DFT results

VAgLiF$_6$ (space group P312, no. 149), with the lattice vectors of NaLiVF$_6$
functional: hybrid DFT (HSE06)
max. atomic spin moment m$_s$: 0.994 Bohr magnetons

NiBaTe$_2$O$_8$ (space group R$\bar{3}$, no. 148)
functional: LAK
max. atomic spin moment m$_s$: 1.709 Bohr magnetons

SO4 (space group C2/c)
functional: HSE06+D3(BJ)
max. atomic spin moment m$_s$: 0.463 Bohr magnetons

FeSr$_2$BaO$_5$ (space group Immm, no. 71), FM
functional: SCAN+rVV10
remark: doubtful: the k-mesh, or the interpolation on it, may be too coarse
max. atomic spin moment m$_s$: 2.454 Bohr magnetons